Calculated properties

* CsGeFBr2 (No. 11): HSE average nearest-neighbor distance for germanium atoms 1.824 Å
* InGeI2Br (No. 8): r²SCAN average nearest-neighbor distance for germanium atoms 2.647 Å
* Sn2Ge4Si3C3 (No. 8): r²SCAN average nearest-neighbor distance for germanium atoms 2.069 Å, average nearest-neighbor distance for tin atoms 2.286 Å